crystal	symmetry	case	method	remark	result
amorphous gallium zinc oxide with an atomic Ga:Zn ratio of 1:2	-	H atom (neighbours Ga at 1.65 Å (which has 3 O), Zn at 1.94 Å (3 O); nearest O at 2.70 and 2.75 Å) at an O vacancy holding one H (charge 0; as H on metal; the missing O was bonded to 1 Ga and 3 Zn; nearest metals Zn at 1.7 Å, Zn at 2.0 Å, Zn at 2.1 Å, Ga at 2.2 Å and Zn at 3.3 Å)	LAK on r2SCAN geometries	a learned potential made the glass; this form is never the stable one in HSE06	net s spin on the atom (in its PAW sphere) 0.018 electrons
gaseous Si(SiCl3)Cl	-	name: chloro(trichlorosilyl)silicon	binary-encounter-Bethe (BEB) theory on G0W0 levels//ωB97X-D3(BJ)	not checked against measurements	electron-impact ionization rate coefficient (Maxwellian electrons, kT = 2 eV) 5.3e-16 m³/s; electron-impact ionization rate coefficient (Maxwellian electrons, kT = 3 eV) 4.4e-15 m³/s; electron-impact ionization rate coefficient (Maxwellian electrons, kT = 5 eV) 2.9e-14 m³/s; electron-impact ionization rate coefficient (Maxwellian electrons, kT = 10 eV) 1.5e-13 m³/s
hexagonal GaN	-	Ti_i, charge +4, atom: Ti with 6 N at 1.82 to 2.68 Å and 6 Ga at 2.52 to 2.72 Å, part of the defect	r2SCAN ΔSCF	such values missed their lab check, which had only other elements	initial-state part of the Ti 2p shift (relative to Ti on Ga's site at charge +1) 1.78 eV
Ni(111) with an adatom	-	reaction Ni* + 2 HCl(g) + N2H4(g) → NiCl2(N2H4)(g) + H2(g) at the added Ni atom (originally bonded to 3 Ni), in-plane supercell area: 1.30 nm2	RPBE//r2SCAN+rVV10	not checked against measurements	overall reaction energy per atom removed -0.95 eV
amorphous indium gallium oxide with an atomic In:Ga ratio of 1:2	-	O atom (bonded to 2 In and 1 Ga at 1.82 to 2.20 Å), pristine, quenched model 7	HSE06 on r2SCAN geometries	such values missed their lab check; a learned potential made the glass	quadrupole coupling C_Q of ¹⁷O 5.82 MHz
SiO2 on Si3N4	-	O atom (bonded to 2 Si at 1.61 Å with an angle of 149°; 4.4 Å from the defect's centre; 3.8 Å into the amorphous SiO2 from the interface) at a Si dangling bond (backed by two N and one O) with added O (charge -1; 0.1 Å into the amorphous Si3N4 from the interface) in a stack	r2SCAN ΔSCF on HSE06 geometries	atoms' shifts narrowly missed their lab check; one small model of the interface; a lower structure may be missing	core-level O 1s binding-energy shift (relative to the same atom without the defect) -0.42 eV
TiN	Fm-3m	adsorbed atomic Cu on the (100) surface, unreconstructed, with the step along [010], on the vicinal (501) surface with terraces 10.5 Å wide, one Cu per 8.4 Å of step, with Cu at the step, bonded to 1 Ti of the step's edge and 1 Ti of the step's foot	DFT-PBEsol	-	height above the unrelaxed step edge 0.47 Å; offset from the unrelaxed step edge towards the lower terrace 2.30 Å; shortest Cu-Ti distance 2.54 Å
CH3I* on TiSi2(131) (C54 phase, Si/Ti termination, cell with a < b < c)	-	-	detailed balance with unit sticking on r2SCAN+rVV10//rev-vdW-DF2	the same calculation in rev-vdW-DF2 missed its lab check on binding energies	log10 of the desorption rate constant in s⁻¹ (200 °C) 3.7; log10 of the desorption rate constant in s⁻¹ (300 °C) 5.6; log10 of the desorption rate constant in s⁻¹ (400 °C) 7.0
[Ir(C5H7O2)(H2O)4]2+ (solvent: water)	-	octahedral, singlet, ligand bound by 2 carbonyl O; ligand, in any protonation state: acetylacetonate	B3LYP-D4/C-PCM with no outer waters	-	bond length from Ir to the ligand's carbonyl O 1.992 Å; shortest bond length from Ir to water 2.064 Å; longest bond length from Ir to water 2.103 Å
monoclinic HfO2	-	S_O-Si_Hf, charge +1, spin 1/2, on the O site with 4 Hf at a mean 2.20 Å, about C1 symmetry, nucleus: O with 3 Hf at 2.03 to 2.15 Å, 3.14 Å from the atom with the most spin	DD-PBE0 on HSE06 geometries	this charge is never the stable one	isotropic ¹⁷O hyperfine coupling a -5.97 MHz; axial ¹⁷O hyperfine coupling b (A∥ = a + 2b) -3.96 MHz; quadrupole coupling eQVzz/h of ¹⁷O -0.62 MHz; net spin on the atom (in its Voronoi cell) 0.028 electrons
wurtzite AlN	P63mc	Ge on Al's site next to a vacancy of N, charge -3, spin 1/2, about Cs symmetry, nucleus: Al with 4 N at 1.81 to 1.94 Å, 3.27 Å from the atom with the most spin, mean of 2 alike	DFT-HSE06	the isotropic part lacks core polarization	isotropic ²⁷Al hyperfine coupling a -4.51 MHz; axial ²⁷Al hyperfine coupling b (A∥ = a + 2b) 0.22 MHz
wz-Al0.75Sc0.25N:Mg,Zr with 8.33% Mg and 8.33% Zr as percentages of all cation sites	-	stress-free, one Al28Sc12Zr4Mg4N48 SQS, homogeneous ferroelectric reversal along the path through the layered-hexagonal nonpolar reference	DFT (LDA)	not checked against measurements	switching barrier 22.3 meV per formula unit; energy of the reversed state relative to the start, with the dopants left in place 4.3 meV per formula unit; spontaneous polarization (half the charge switched along c) 99.3 μC/cm²
α-cristobalite SiO2(101) slab bearing 4.9 single silanols (≡Si-OH) per square nanometer of surface	-	band of the bend of OH bonded to Si (mixed with the Si-O stretch of OH bonded to Si; motion of the slab's own bonds; the higher in wavenumber of 2 such; 2 modes per cell) at the reacting site before the step O-SiMe3* + MoO2Cl2 → O-MoO2Cl* + SiMe3Cl (earlier: SiMe3(NMe2) binds at O-H and loses NMe2 as HNMe2), slab model with a cell area of 1.6 nm²	rev-vdW-DF2	such values missed their lab check in r2SCAN+rVV10	harmonic wavenumber (intensity-weighted mean) 965 cm-1
thermal ALD of Ru on Ru(10-11) from Ru(EtCp)(dmpd), then O3	-	doses: 10 Pa for 2 s then 100 Pa for 10 s, with 5 s purges, dmpd: 2,4-dimethylpentadienyl	a mean-field microkinetic model on r2SCAN+rVV10//rev-vdW-DF2 (worse than guessing on published processes)	this model missed its lab check; the model has no sink for the precursor's carbon, so any that stays limits growth; saturation is unsure, as dense layers rebuild the surface	lowest temperature of the ALD window (scanned from 50 to 400 °C) 225 °C
(Mg, Ti) co-doped layered hexagonal Al0.67Sc0.33N with 4.17% Mg and 4.17% Ti on the cation sites, layers held flat	-	σ = 0, single SQS configuration, Al28Sc16Ti2Mg2N48	DFT-PBEsol	the same calculation in HSE06 missed its lab check	calculated band gap (counting any defect levels) 1.07 eV
wurtzite Zn0.67Mg0.33O alloyed with Sr at 4.17% of the cation sites	-	stress-free, one Zn30Mg16Sr2O48 SQS, homogeneous ferroelectric reversal along the path through the layered-hexagonal nonpolar reference	DFT-r2SCAN	the same calculation in r2SCAN+rVV10 missed its lab check; real films switch at far lower fields	intrinsic coercive field from the path's steepest slope (forward) 12.9 MV/cm; intrinsic coercive field from the path's steepest slope (backward) 13.8 MV/cm
BN	F-43m	recoiling B atom, bonded to 4 N, 184-atom cell at 0 K, kicked about 3° off [100], 53° from pointing at a bonded neighbour, on a line that passes 0.2 Å from the B atom 3.6 Å ahead, one trajectory after a recoil of 35.7 eV	DFT-r2SCAN	not checked against measurements	energy stored in the relaxed damage 15.49 eV
VSi2	P6222	interstitial P, most stable site, P next to 4 Si and 4 V, P taken from P2 gas	RPBE on rescaled r2SCAN geometries	not checked against measurements	solution energy (without zero-point energy) 3.22 eV; solution energy (with zero-point energy from r2SCAN) 3.27 eV
hydroxylated hexagonal La2O3(0001), with 10.0 OH per nm²	-	F atom (bonded to La of the surface; accepting 3 H bonds from O) of reacted F2 (split into 2 × F (on La)), coverage 0.83 per nm²	r2SCAN+rVV10	one of several forms of this termination; the surface is metastable, as it has a lower form; other products may be lower	bond length F-La (to the surface) 2.36 Å; shortest hydrogen-bond length from H to its acceptor (accepted from O) 1.82 Å; height above the adsorbate-free surface's top heavy atom 0.7 Å
adsorbate-free W2N(001) (tetragonal, β-Mo2N prototype)	-	ordered monolayer of the phosphonic acid C18H39O3P (R-PO(OH)2 → RPO3H* + ½ H2, R = octadecyl), surface density 3.64 molecules per nm², 2 in each cell	BEEF-vdW on rev-vdW-DF2 geometries	not checked against measurements	work function of the uncoated surface 4.18 eV
CCCCC* → CCC* + C2* on the Al/Cu-terminated θ-CuAl2(101) surface	-	-	rev-vdW-DF2	not checked against measurements; the surface itself rearranges	reaction energy (each species adsorbed separately) 0.30 eV
(110)-oriented silicon in which every top surface atom carries one F atom	-	etch step (*Si)(*SiF)2SiF + HCl(g) → (*Si)(*SiF)SiClF + *SiHF (HCl breaking the Si-Si chain bond), lateral cell size: 1.25 nm²	r2SCAN+rVV10	-	zero-point correction to the activation barrier (from the adsorbed state) -0.06 eV; zero-point correction to the transition-state energy (relative to the separated reactants) -0.02 eV; zero-point correction to the adsorption energy before reaction 0.04 eV; zero-point correction to the reaction energy (from the separated reactants to the product) 0.08 eV
Ge4SeS3	P-1	Cu on Ge's site, an ordered alloy, on the 2i site with 2 S + 1 Se neighbours at a mean 2.48 Å	r2SCAN+rVV10 with HSE06 band edges	less sure for a partly filled d or f shell; a charge may not be stable; this method missed its lab check	transition level above valence band (-1/-3) 1.49 eV; transition level below conduction band (-1/-3) 0.13 eV
(001) SnF4	-	reaction SnBr3* + F* + SiBr4(g) → SnBr4* + SiFBr3(g) at a top Sn atom (originally bonded to 6 F), in-plane supercell area: 1.65 nm2	ωB97M-V//r2SCAN+rVV10	not checked against measurements; a state may be metastable	reaction energy of the ligand's uptake -0.54 eV